Simulation summary

Formula, System, Method, Remark, Result
"hydroxylated monoclinic ZrO2(-111), with 4.5 bridging OH per nm²", "C atom (bonded to 3 H and In, and to Zr of the surface) of intact adsorbed InMe3, coverage 0.75 per nm²", r2SCAN on r2SCAN+rVV10 geometries, a bond of the surface opens, "C Bader charge (ground state) -0.48 e; Q_Bader of C (final state, incl. core-hole charge) -1.22 e; Bader electrons gained by the adsorbate upon core-hole creation (overestimates the charge transfer) 0.17"
amorphous In-Ga-Zn oxide (In:Ga:Zn = 2:3:1), "O atom (bonded to 2 In, 1 Ga and 1 Zn; 2.74 Å from the defect) at an O vacancy holding one H (charge +1; as H on metal; the missing O was bonded to 1 In, 1 Ga and 1 Zn; nearest metals In at 1.7 Å, Zn at 2.1 Å, Ga at 2.4 Å, In at 3.2 Å and In at 3.4 Å)", r²SCAN, "not checked against measurements; a learned potential made the glass; includes a lasting rearrangement of the glass; without the cell's charged background, about 0.2 eV higher per unit of positive charge; with the core hole its sign may differ", "O 1s binding energy shift without final-state effects, relative to the O average in the defect-free film -0.32 eV; initial-state oxygen 1s core-electron binding energy minus that of the same atom without the defect 0.06 eV"